Computed values

orthorhombic CuGe2P3 [No. 44] by HSE06 => volume per atom 19.2 Å³/atom
orthorhombic PtO2 [No. 62] by r²SCAN => volume per atom 11.3 Å³/atom
hexagonal PbHgY [No. 189] by r²SCAN => volume per atom 26.8 Å³/atom
NH3F8 [R3m] by optB86b-vdW => volume per atom 12.3 Å³/atom
orthorhombic BeAs [No. 63] by r²SCAN => volume per atom 16.4 Å³/atom
cubic TlHg2Li [No. 225] by r²SCAN => volume per atom 23.8 Å³/atom
SbTeBr [Pnma] by r²SCAN+D4 => volume per atom 33.3 Å³/atom
rhombohedral Na2N4OC [No. 160] by r²SCAN => volume per atom 14.1 Å³/atom